- an N dangling bond (backed by two Si) near the interface of SiO2 on Si3N4, 6.0 Å into the amorphous Si3N4 from interface 2: HISS (remark: one site in one model; the glass itself may hold the carrier; the same calculation in HSE06 missed its lab check) transition level above valence band of amorphous Si3N4 (+1/0) 0.50 eV
- Heusler Ni2TiGa, r2SCAN structure: DFT-PBEsol (remark: the lattice has imaginary phonons at 295 K in one or more functionals) product ρλ of resistivity and mean free path (constant mean free path) 9.71 ×10⁻¹⁶ Ω m²
- amorphous oxide of Ga and Zn in the atomic ratio 2:1, O atom (bonded to 2 Ga and 1 Zn; 3.26 Å from the defect) (the higher in coupling of 2 such) at an O vacancy (charge +2; the missing O was bonded to 3 Ga; nearest metals Ga at 2.4 Å, Ga at 2.5 Å, Ga at 2.6 Å, Ga at 2.8 Å and Zn at 3.0 Å): LAK on r2SCAN geometries (remark: such values missed their lab check; a learned potential made the glass; includes a lasting rearrangement of the glass) quadrupole coupling C_Q of ¹⁷O 4.04 MHz
- C54 TiGe2, r2SCAN structure, axes a < b < c: r2SCAN with spin–orbit coupling + Boltzmann transport with a constant mean free path (remark: the same calculation in r2SCAN missed its lab check; the mean Hall coefficient's sign depends on the scattering that is assumed) ordinary weak-field Hall coefficient at 295 K (negative if electron-like) (field along a) 2.25 ×10⁻¹⁰ m³/C, ordinary weak-field Hall coefficient at 295 K (negative if electron-like) (field along b) 1.77 ×10⁻¹⁰ m³/C, ordinary weak-field Hall coefficient at 295 K (negative if electron-like) (field along c) 0.959 ×10⁻¹⁰ m³/C, ordinary weak-field Hall coefficient at 295 K (negative if electron-like) (averaged over directions) 1.66 ×10⁻¹⁰ m³/C
- amorphous SiO2 film surface with an areal OH density of 4.1/nm², 1,2,4-triazole adsorbed, 1.45 nm² cell: transition-state theory on HSE06-D3(BJ)//r2SCAN+rVV10 (remark: not checked against measurements; one patch of a glass that a learned potential made; the slab has a lower form) Arrhenius activation energy of molecular desorption (250 °C) 1.14 eV, log10 of the rate constant of molecular desorption in s⁻¹ (150 °C) 3.8, log10 of the rate constant of molecular desorption in s⁻¹ (250 °C) 6.4, log10 of the rate constant of molecular desorption in s⁻¹ (350 °C) 8.1, log10 of the rate constant of molecular desorption in s⁻¹ (450 °C) 9.4
- otherwise bare Ge(001)-(2×1), reaction SiH2Cl* → SiH2* + Cl* (decomposition of an adsorbed fragment; the group's Cl moves to a surface Ge atom that is three or more bonds from its site, and its Si atom bonds to a surface Ge atom that is two bonds from its site) at the two atoms of one dimer (Ge-SiH2Cl and Sn-Cl), 2.56 nm² cell: transition-state theory on HSE06-D3(BJ)//r2SCAN+rVV10 (remark: r2SCAN+rVV10 missed its lab check on barriers; a higher saddle may lie on the way; a lower path may exist; a state with two lone dangling bonds may have a lower, spin-polarized form; other bonds change too) log10 of the rate constant of crossing the barrier in s⁻¹ (300 °C) 0.1, log10 of the rate constant of crossing the barrier in s⁻¹ (400 °C) 1.9, log10 of the rate constant of crossing the barrier in s⁻¹ (500 °C) 3.3
- WF6 adsorbed on bare Al(111), coverage 0.91 per nm², intact: r2SCAN+rVV10 in VASP (remark: this method missed its lab check; partly dissociated, with a bond stretched by over 18%; at best metastable, as a reacted form is lower in r2SCAN+rVV10) adsorption energy (negative if bound) -1.41 eV
- rutile SnO2, Sb-vacancy pair (Sb(Sn)–V(O)), charge +1, atom: Sn with 5 O at 2.00 to 2.07 Å, 2.2 Å from the defect: HSE06 ΔSCF on r2SCAN geometries (remark: such values missed their lab check, which had only other elements) core-level Sn 3d binding-energy shift (relative to the perfect crystal) 0.57 eV
- β-Si3N4, O interstitial migration, path: the lowest for long-range travel along one line, charge 0: DFT-PBEsol (remark: not checked against measurements) migration barrier 0.82 eV, migration volume (positive if pressure raises the barrier) 2.0 Å³, slope of the migration barrier with tensile biaxial strain in the (001) plane -29 meV/%, slope of the migration barrier with tensile strain under uniaxial stress along [100] (minimum over orientations) -37 meV/%, slope of the migration barrier with tensile strain under uniaxial stress along [100] (maximum over orientations) 36 meV/%
- gas-phase dissociative electron attachment e⁻ + GeEt4 → GeEt3⁻ + C2H5: r2SCAN-D4//ωB97X-D3(BJ) (remark: not checked against measurements) thermochemical threshold energy at 0 K 1.72 eV
- single Cl atom on freestanding graphene with one C monovacancy, at the transition state for passing through: RPBE-D3(0) on r2SCAN+rVV10 geometries net spin moment 1 μB
- SiCl4 on an amorphous HfO2 film surface with [OH] = 6.7 nm⁻², coverage 0.84 per nm², reacted: split into SiCl3 (on O) and Cl (on Hf), 1 Si-Cl bond opened: rev-vdW-DF2//r2SCAN+rVV10 (remark: not checked against measurements; one small patch, and a learned potential made the glass; other products may be lower) reactive adsorption energy from the gas (negative if exothermic) -1.70 eV
- amorphous oxide of In and Zn in the atomic ratio 1:3, Zn atom (bonded to 4 O at 1.93 to 2.10 Å), defect-free, quenched sample 4: LAK on r2SCAN geometries (remark: such values missed their lab check; a learned potential made the glass) quadrupole coupling C_Q of ⁶⁷Zn -21.4 MHz
- an intermediate of the gas-phase ligand exchange CuCl + BH3 → CuH + BH2Cl, singlet, with both the old and the new bonds: PBE0-D3(BJ)//ωB97X-D3(BJ) (remark: not checked against measurements) enthalpy at 298 K relative to the separated reactants -110.2 kJ/mol
- surface reaction cyclo[CCCH2CH2CCCH2CH](ads) → cyclo[CCCH2CHCCCHCH2](ads) + H(ads) on Ir(211): rev-vdW-DF2 C-H distance in the transition state (breaking bond) 1.57 Å, magnitude of the transition state's imaginary frequency (rigid slab) 786 cm-1, net Bader charge on the adsorbate in the transition state -0.65 e, zero-point correction to the forward barrier -0.15 eV
- interstitial H near the interface in model 2 of a-SiO2 on a-InGaZnO4, 2.0 Å into the amorphous SiO2 from interface 2, bonded to 1 O at charge +1, bonded to 1 Ga + 1 In at charge -1, Fermi level at the VBM of amorphous InGaZnO4, against H2 molecules: HISS (remark: one site in one model; not checked against measurements) formation energy (charge +1) -3.78 eV
- Al–Sb bond cleavage in Al(OH)2(H2O)-SbH2 (a cluster model of AlSb) by HBr in aqueous solution, 3 further explicit waters, etchant at 1 mol/L, its parts already together, an alternative to the lowest path found, direct path with no adduct: ωB97M-V/C-PCM//B3LYP-D4 (remark: this method missed its lab check; the metal has fewer neighbors than in many solids, so may react far more easily than its film; the metal may hold too few waters; ωB97M-V's barriers on metals are below measured ones) Gibbs energy barrier at 25 °C (largest rise from the reactants or any minimum reached first) 67.0 kJ/mol
- hydroxylated (-111) face of monoclinic-phase ZrO2 with singly coordinated OH at 2.3 nm⁻², bridging OH at 2.3 nm⁻² and molecular H2O at 2.3 nm⁻², band of the O-H stretch of hydrogen-bonded OH bonded to two Zr (3 modes per cell), 1.3 nm² cell: DFT-PBEsol (remark: such values missed their lab check in r2SCAN+rVV10) harmonic wavenumber (intensity-weighted mean) 3286 cm-1
- amorphous oxide with a metal composition of In:Ga:Zn = 1:1:4, O atom (bonded to 2 In and 2 Zn; 3.26 Å from the defect) at an O vacancy holding one H (charge +1; as H on metal; the missing O was bonded to 1 In and 3 Zn; nearest metals Zn at 1.7 Å, Zn at 1.9 Å, In at 2.2 Å, Zn at 2.5 Å and Ga at 3.6 Å): LAK on r2SCAN geometries (remark: such values missed their lab check; a learned potential made the glass; the sign means little, as η is near 1) quadrupole coupling C_Q of ¹⁷O -1.70 MHz
- 3-hexyne adsorbed on bare α-MoO3(010), coverage 0.77 per nm², intact: r2SCAN+rVV10 (remark: electrons probably enter the slab's conduction band, so it's sensitive to the cell and method; a bond of the surface opens) net Bader charge on the adsorbate 1.67 e, vacuum level shift on adsorption -1.18 eV
- amorphous In-Ga-Zn oxide (In:Ga:Zn = 4:1:1), H atom (neighbours In at 1.78 Å (which has 5 O); nearest O at 2.70 and 2.72 Å) at an O vacancy holding one H (charge 0; as H on metal; the missing O was bonded to 2 In, 1 Ga and 1 Zn; nearest metals Zn at 2.0 Å, In at 2.3 Å, In at 2.3 Å, Ga at 2.3 Å and Ga at 3.3 Å): LAK on r2SCAN geometries (remark: not checked against measurements; a learned potential made the glass; it may ionize in a larger cell; this form is never the stable one in HSE06) isotropic ¹H hyperfine coupling 21.7 MHz, principal ¹H hyperfine value (smallest in size) 20.8 MHz, principal ¹H hyperfine value (middle in size) 21.1 MHz, principal ¹H hyperfine value (largest in size) 23.3 MHz
- substitutional S on the Al site at the Σ5(210)[001] symmetric tilt grain boundary of CsCl-type NiAl, 1.36 solute atoms per nm²: LAK + Landauer transport (remark: the same calculation in r2SCAN missed its lab check on pure metals' clean boundaries; may not be converged) specific resistance added to the clean boundary's -0.011 fΩ m², specific resistance 0.840 fΩ m², mean electron reflection probability 46.0 %, Landauer conductance per area 0.5474 ×10¹⁵ S/m²
- a shorted capacitor of wurtzite Al0.67Sc0.33N (0001) on Ti-ended TiN(111) and under Ru(0001), 8 cation planes thick, ordered alloy with zigzag chains of the rarer cation, rock-salt TiN and hcp Ru strained to fit the film, abrupt single-domain model, polarized away from the top interface, planes counted from the interface that the polarization points away from: r2SCAN+rVV10 (remark: not checked against measurements; the bottom electrode is strained by up to 5.6%) density of states at the Fermi level in cation plane 7 0.0072 per eV per cation, density of states at the Fermi level in cation plane 8 0.027 per eV per cation
- Pca2₁ Hf0.25Zr0.75O2 with 6.25% Ge on the cation sites, stress-free, one quasi-random Zr23Hf7Ge2O64 cell: r2SCAN+rVV10 (remark: not checked against measurements) lattice constant a 5.288 Å, lattice constant b 5.030 Å, lattice constant c 5.061 Å
- Al1 N1, B-vacancy pair (B(Al)–V(Al)), charge 0, spin 3/2, about C1 symmetry, nucleus: Al with 4 N at 1.86 to 1.93 Å, 3.57 Å from the atom with the most spin: PBEsol on HSE06 geometries quadrupole coupling eQVzz/h of ²⁷Al 4.32 MHz, net spin on the atom (in its Voronoi cell) 0.002 electrons
- gas-phase ion-pair formation e⁻ + LaCl3(OMe2) → LaCl2(OMe2)⁺ + Cl⁻ + e⁻: r2SCAN-D4//ωB97X-D3(BJ) (remark: not checked against measurements) thermochemical threshold energy at 0 K 7.00 eV
- gas-phase dissociative electron attachment e⁻ + PH2(NHtBu) → PH2⁻ + NHtBu: ωB97M-V//ωB97X-D3(BJ) (remark: not checked against measurements) thermochemical threshold energy at 0 K 1.87 eV
- 2×1-reconstructed Si(100) with both atoms of each dimer terminated by one H apiece, tetrakis(dimethylamido)hafnium adsorbed on a full inhibitor layer of butylphosphonic acid (bound by BuPO3H2 + H* → PC4H10O3* + H2; 5.1 per nm²), less one molecule per cell,, 1.18 nm² cell: rev-vdW-DF2//r2SCAN+rVV10 (remark: not checked against measurements) molecular adsorption energy (negative if bound) -0.61 eV
- gas-phase protolysis Ir(Me-amd)(CO)2 + N2H4 → Ir(NH2NH)(CO)2 + HMe-amd, HMe-amd: N,N'-dimethylacetamidine, Me-amd: N,N'-dimethylacetamidinate: transition-state theory with Eckart tunneling on ωB97M-V//ωB97X-D3(BJ) (remark: this method missed its lab check on rates; overstated, as the saddle lies below the reactants) log10 of the reaction probability per collision (100 °C, high-pressure limit) -7.6, log10 of the reaction probability per collision (200 °C, high-pressure limit) -5.8, log10 of the reaction probability per collision (300 °C, high-pressure limit) -5.1, log10 of the reaction probability per collision (400 °C, high-pressure limit) -5.1
- hydrogenated a-SiC containing 42 atom % H (Si40C44H60 supercell), reaction Si-CH3 + HCl → Si-Cl + CH4 of one molecule with one Si-CH3 bond, at one 1.89 Å bond picked as typical, with the attacked Si bonded to 3 C and 1 Si, and the leaving C to 3 H and 1 Si at angles of 107°, 107° and 119° to the bond: r2SCAN+rVV10 (remark: the glass is a bond-switching model; the highest of 2 saddles) zero-point correction to the transition-state energy (relative to the free gas and the empty glass) 0.13 eV
- gaseous Ti(MeCp)Br3⁻, doublet, anion of: tribromo(methylcyclopentadienyl)titanium: ωB97X-D3(BJ) lowest Hirshfeld spin population on one Br atom 0.02, highest Hirshfeld spin population on one Br atom 0.04
- R3m-phase InGaZnO4 doped on the In site at Ce/(Ce + In) = 25 at.% (3.1×10²¹ Ce atoms/cm³), crystal with Ga and Zn in separate layers, periodic array of neutral dopants, at the undoped r2SCAN lattice, no spin-orbit coupling: TASK on r2SCAN geometries (remark: the same calculation in HSE06 missed its lab check; dopant states pin the Fermi level, so the carrier count is an estimate) optical effective mass along c (undoped host with as many electrons in rigid bands) 0.367 m_e, optical effective mass perpendicular to c (undoped host with as many electrons in rigid bands) 0.358 m_e